Calculated properties

With MACE-MPA-0 (machine-learned potential), we obtain for IrPdSi2 (space group Pmc21) (remark: without LO-TO splitting) a highest Γ-point phonon frequency of 374 cm-1. With optB88-vdW, we obtain for Sn2Se3 (space group P-3m1) (remark: without LO-TO splitting) a highest Γ-point phonon frequency of 191 cm-1. Calculations on GaNbO4 (space group #109) with SevenNet-l3i5 (machine-learned potential) (remark: without LO-TO splitting) yield a highest Γ-point phonon frequency of 798 cm-1. Calculations on LaYBiTe (space group #160) with PET-MAD-S 1.6 (machine-learned potential) (remark: without LO-TO splitting) yield a highest Γ-point phonon frequency of 141 cm-1. Calculations on PdCuSn (space group #139) with PBEsol (remark: without LO-TO splitting) yield a highest Γ-point phonon frequency of 210 cm-1. Calculations on PtPd2Te3Se3 (space group R3) with rVV10 (remark: without LO-TO splitting) yield a highest Γ-point phonon frequency of 183 cm-1. Calculations on Ag5Al2 (space group #166) with EAM (force field) (remark: without LO-TO splitting) yield a highest Γ-point phonon frequency of 256 cm-1. Calculations on Ru2CuAl3 (space group #129) with SevenNet-l3i5 (machine-learned potential) (remark: without LO-TO splitting) yield a highest Γ-point phonon frequency of 356 cm-1.